Simulation summary

PBEsol predicts that the band of the symmetric Si-C stretch of CH3 bonded to Si (mixed with the symmetric Si-O stretch of O bonded to two Si; one mode per cell) at the reacting site before the step O-SiMe3* + [AlMe2(OiPr)]2 → O-Al2Me3(OiPr)2* + SiMe4 (earlier: SiMe3(NMe2) binds at O-H and loses NMe2 as HNMe2) on hydroxylated α-cristobalite SiO<sub>2</sub>(101) (single silanols, 4.9 OH/nm²) (in-plane cell area of 1.6 nm²) has an average length of the stretching bonds of 1.864 Å.